{"compound": "trigonal Y3Pd2In3", "space_group": "P31m", "system": "neutral Y vacancy (V_Y), 24-site supercell, all Δμ = 0 relative to the elemental phases", "method": "DFT-r2SCAN", "defect formation enthalpy ΔHf [eV]": 3.1}
{"compound": "tetragonal ScPd5Te", "space_group": "P4/mmm", "system": "I atom occupying a Te lattice site (I_Te), 1/4 substitution", "method": "r2SCAN+SOC", "mean density of states in a window of roughly ±0.4 eV centred on EF [states/eV per atom]": 0.392}
{"compound": "monoclinic Ga5AlSb6", "space_group": "Pm", "method": "HSEsol", "calculated maximum gap around the Fermi energy [eV]": 0.808, "calculated HOMO-LUMO gap [eV]": 0.808}
{"compound": "tetragonal Nb4C5", "space_group": "I4/m", "method": "PBEsol+SOC", "mean density of states in a window of roughly ±0.4 eV centred on EF [states/eV per atom]": 0.408}
{"compound": "monoclinic Rb2OsF2Br4", "space_group": "C2/m", "system": "O atom occupying a F lattice site (O_F), 1/8 substitution", "method": "DFT-HSE06", "cell length a [Å]": 12.10, "b-axis lattice constant [Å]": 7.663, "unit-cell edge length c [Å]": 7.492, "average distance from the dopant site to its nearest neighbor [Å]": 1.707, "volumetric strain based on volume per atom [%]": -0.051}
{"compound": "cubic TiMnCoGe", "space_group": "F-43m", "method": "DFT-r2SCAN", "cell length a [Å]": 5.772}
{"compound": "tetragonal Mg2Sc2Pd5Pt7", "space_group": "I-42m", "method": "DFT-HSE06", "calculated VBM–CBM gap [eV]": 0.0}
{"compound": "MnCu2Ga", "space_group": "Fm-3m", "system": "(110) surface, 6.2 Å film", "method": "DFT-PBEsol", "mean density of states in a window of roughly ±0.2 eV centred on EF [states/eV per atom]": 0.442, "maximum site-projected spin moment [μ_B]": 3.786}